Formula & Symmetry & System & Functional & Remark & Result \\
\hline
Sn3Ge5 & #25 & Al at the Sn position (Al_{Sn}) (site 1 of 3), 1-in-12 replacement & MACE-MPA-0 (machine-learned potential) & - & substitution energy E_sub -0.04 eV \\
Sc2MnNi2 & #12 & neutral Mn-on-Sc antisite defect (Mn_{Sc}), vs. pure elements, 30 atoms/cell & HSE & doubtful: it includes the strain energy of another functional's geometry & formation energy 0.66 eV \\
ZnCd4Se5 & #82 & - & r²SCAN & - & V/N 27.5 Å^3/atom \\
Mg2Hf2Ti & #139 & (110) facet, thickness t = 6.4 Å & LDA & doubtful: it includes the strain energy of another functional's geometry & surface energy σ 1.77 J/m^2 \\
Pd4AuIn3 & P4/mmm & neutral In vacancy (site 3 of 3), 32-atom cell & HSE12 & - & DOS within ~0.4 eV of EF 0.294 states/eV per atom \\
HgZnTe2 & #31 & (100) facet, thickness t = 6.6 Å & LDA & - & valence band maximum below the vacuum level 5.26 eV \\
HgGe2S2 & #166 & - & GGA-PBEsol & - & bulk modulus 26 GPa \\
Cu4In2Al2S6TeSe & #1 & - & HSE & - & avg. distance from Te to its 4 NNs 2.608 Å \\